Calculated properties

Formula & Symmetry & Case & Method & Remark & Result \\
\hline
addition of H$_2$O to aqueous [Bi(C$_2$H$_5$O$_7$P$_2$)(H$_2$O)$_4$] with loss of H⁺ to form [Bi(C$_2$H$_5$O$_7$P$_2$)(OH)(H$_2$O)$_4$]⁻ & - & ligand, in any protonation state: 1-hydroxyethane-1,1-diphosphonate & ωB97M-V/C-PCM//B3LYP-D4 with no outer waters and a literature proton hydration energy & the same calculation in ωB97M-V/SMD missed its lab check & pKa at 25 °C 4.9 \\
shorted metal/ferroelectric/metal capacitor with P4mm BaTiO$_3$ (001) on SrO-ended SrRuO$_3$(001) (bottom) and under SrO-ended SrMoO$_3$(001) (top) & - & 17 cation planes thick, ending in TiO2, cubic perovskite SrRuO3 and cubic perovskite SrMoO3 strained to fit the film, abrupt single-domain model, polarized away from the top interface, planes counted from the interface that the polarization points away from & r2SCAN+rVV10 & not checked against measurements & mean cation Bader charge in cation plane 13 2.29 e; mean cation Bader charge in cation plane 14 1.56 e; mean cation Bader charge in cation plane 15 2.29 e; mean cation Bader charge in cation plane 16 1.56 e; mean cation Bader charge in cation plane 17 2.28 e \\
cubic Sc$_2$O$_3$ & Ia$\bar{3}$, no. 206 & Sc vacancy defect, on the Sc site with 6 O neighbours at a mean 2.12 Å, net spin 1 μB at charge -2 and 0 μB at charge -3 & DD-r2SCAN & one charge is never the lowest (negative U) & transition level above valence band (-2/-3) 2.09 eV; transition level below conduction band (-2/-3) 4.62 eV \\
isolated graphene monolayer & - & one impact of a neutral 50 eV Ar atom, incident along the normal, aimed at a point 0.1 Å from the middle of the widest gap between the top atoms, on a line that passes 1.32 Å from C at the top and 1.36 Å from C at the top, slab at 0 K, depths below the host's highest atom, negative above it & r2SCAN molecular dynamics & one trajectory, not a mean & gain in potential energy (at 219.6 fs) 19.64 eV \\
amorphous phase of In-Ga-Zn-O with 5:1:6 cation stoichiometry & - & O atom (bonded to 3 In and 1 Zn; 3.93 Å from the defect) at interstitial H (charge -1; as a hydroxyl; nearest metals Zn at 2.4 Å, Zn at 2.4 Å, In at 2.6 Å, In at 2.7 Å and Ga at 3.1 Å) & LAK on r2SCAN geometries & such values missed their lab check; a learned potential made the glass; it may ionize in a larger cell; metals trap two of the electrons, and in HSE06 such forms are almost never as stable as charge +1 & quadrupole coupling C_Q of ¹⁷O -1.73 MHz \\
SiH$_2$Cl$_2$* on Si-terminated IrSi(011) (b < a < c) at a preadsorbed Si coverage of 7.6 nm⁻² & - & 1.57 nm² cell & r2SCAN+rVV10//rev-vdW-DF2 & the same calculation in rev-vdW-DF2 missed its lab check on clean surfaces & adsorption energy (negative if bound) -0.46 eV \\
gas-phase dissociative ionization e⁻ + CoCp(vtms) → Co(vtms) + Cp⁺ + 2 e⁻ & - & vtms: vinyltrimethylsilane & r2SCAN-D4//ωB97X-D3(BJ) & not checked against measurements; a ground state's spin is unsure & thermochemical threshold energy at 0 K 12.19 eV \\
*MoO(OH)I$_2$ → *MoO$_2$I$_2$ + *H over Mo(111) & - & - & harmonic transition-state theory on optB88-vdW//rev-vdW-DF2 & the same calculation in rev-vdW-DF2 missed its lab check on barriers & log10 of the forward rate constant in s⁻¹ (200 °C) 1.1; log10 of the forward rate constant in s⁻¹ (300 °C) 3.2; log10 of the forward rate constant in s⁻¹ (400 °C) 4.6 \\
ordered inverse spinel Zn$_2$SnO$_4$ & P4$_1$22, no. 91 & Ba substitutional on Sn & HSE06 & - & distance from the Ba atom to its nearest neighbour, O (charge -2) 2.40 Å; displacement of the Ba atom from the lattice site (charge -2) 0.39 Å \\
diamond cubic Si & Fd-3m & Mn on Si's site, charge +1, 2 unpaired electrons, no free-carrier scattering, 1e20 defects/cm³ & HSE06 (partly with r2SCAN force constants) + T-matrix and Boltzmann transport & the same calculation in r2SCAN missed its lab check on dopants that give free carriers; leaves out scattering by the defect's spin or reorientation; from a small supercell, whose images affect the defect strongly & reduction of the lattice thermal conductivity at 300 K 56 %; added thermal resistivity at 300 K 7.3 m K/kW \\
amorphous InZnO_x (In/Zn = 1/3) & - & In atom (bonded to 6 O at 2.10 to 2.37 Å), defect-free, quenched sample 6 & r2SCAN with semicore states & such values missed their lab check, which had only other elements; a learned potential made the glass; the sign means little, as η is near 1 & quadrupole coupling C_Q of ¹¹⁵In 253 MHz \\
diffusion of the interstitial N along the Σ5 (210)[001] symmetric tilt grain boundary in CsCl-type NiAl & - & - & RPBE & not checked against measurements & migration barrier (along [001]) 0.63 eV; migration barrier (along [1-20]) 1.69 eV; migration barrier in the easiest direction minus the bulk's 0.23 eV; migration barrier in the easiest direction minus the bulk's, plus the segregation energy -1.41 eV \\
amorphous phase of In-Ga-Zn-O with 3:2:1 cation stoichiometry & - & O atom (bonded to 2 In and 1 Ga; 2.77 Å from the defect) (the lower in coupling of 2 such) at an O vacancy (charge +2; the missing O was bonded to 2 In and 1 Ga; nearest metals Ga at 2.1 Å, In at 2.4 Å, In at 2.4 Å, In at 3.5 Å and Ga at 3.7 Å) & r2SCAN & such values missed their lab check; a learned potential made the glass & quadrupole coupling C_Q of ¹⁷O 3.67 MHz; field-gradient asymmetry η 0.34 \\
SiH$_2$C(CH$_3$)(NCH$_3$)$_2$ on the Ni/Si-terminated NiSi(010) surface (b < a < c setting) & - & - & optB88-vdW//rev-vdW-DF2 & the same calculation in rev-vdW-DF2 missed its lab check & formation energy (against CH4(g), NH3(g), SiH4(g) and H2(g)) 1.93 eV \\
amorphous GaZnO_x (Ga/Zn = 1/5) & - & Zn atom (bonded to 4 O; 3.19 Å from the defect) at interstitial H (charge +1; as a hydroxyl; nearest metals Zn at 2.4 Å, Zn at 2.5 Å, Zn at 2.5 Å, Zn at 2.6 Å and Zn at 2.8 Å) & HSE06 on r2SCAN geometries & such values missed their lab check; a learned potential made the glass; includes a lasting rearrangement of the glass & quadrupole coupling C_Q of ⁶⁷Zn 22.9 MHz \\
amorphous InZnO_x (In/Zn = 2/1) & - & O atom (neighbours In at 2.11 Å (which has 5 O), In at 2.16 Å (5 O), In at 2.19 Å (6 O), In at 2.31 Å (6 O); 2.42 Å from the defect) at an O vacancy (charge 0; the missing O was bonded to 4 In; nearest metals In at 2.0 Å, In at 2.0 Å, In at 2.5 Å, In at 2.6 Å and In at 3.3 Å), 1 eV broadening, energy scale calibrated to ZnO's measured peak & r2SCAN with half a core hole & not checked against measurements; a learned potential made the glass; it may ionize in a larger cell; includes a lasting rearrangement of the glass & peak cross-section of the O K-edge absorption (1st of 3 peaks) 0.98 Mb; peak cross-section of the O K-edge absorption (2nd of 3 peaks) 0.76 Mb; peak cross-section of the O K-edge absorption (3rd of 3 peaks) 1.03 Mb \\